Calculated properties

V2CN (P4/mmm) (-0.8% biaxial strain in the (110) plane) was studied in PBE (remark: without LO-TO splitting), where its highest-frequency Γ mode without LO–TO splitting equals 616 1/cm.

SnSiO$_4$ (Cmmm) (pressure: 4 GPa) was studied in PBE (remark: without LO-TO splitting), where its highest-frequency Γ mode without LO–TO splitting equals 824 1/cm.

Within MACE-MPA-0 (machine-learned potential), RhCo (R$\bar{3}$m) is found to have a V/N of 13 Å³/atom.

lead zirconate titanate 50/50 (P4mm) ((001)-plane biaxial strain: -4.5%, cell clamped out of plane) was studied in PET-OMat-S (machine-learned potential), where its energy relative to the unstrained structure equals 58.31 meV per atom and its average in-plane normal stress (+ tensile, − compressive) equals -16.12 GPa.

Within r2SCAN, MgZnSi2O6 (Cm) (+1.5% biaxial strain in the (100) plane) is found to have a computed E$_{gap}$ of 4.2 eV.

A sheet of PtTe2 (+1% biaxial strain in its plane) was studied in optB88-vdW (remark: without LO-TO splitting), where its highest-frequency Γ mode without LO–TO splitting equals 171 1/cm.

TaNbCN (P3m1) was studied in optB86b-vdW, where its D(E) averaged from about 0.2 eV below to about 0.2 eV above E$_F$ equals 0.615 states/eV per atom and its mean Fermi speed equals 3.672 10⁵ m/s.

Within PBEsol, AgCuIn$_2$ (P3m1) (remark: doubtful) is found to have an unscreened plasma frequency along c of 7.654 eV.